Compound & Space group & Case & Functional & Average DOS within approximately ±0.4 eV of the Fermi level [states/eV per atom] & Spin polarization near the Fermi level [%] & Total spin moment m_s of the cell [μB] & Largest local spin magnetic moment μ_spin [μB] \\
\hline
Fe3Ge & Fm-3m & tin atom occupying a germanium lattice site (SnGe), 1-in-8 replacement & GGA-PBEsol & 0.881 & -2.17 & 41.35 & 2.591 \\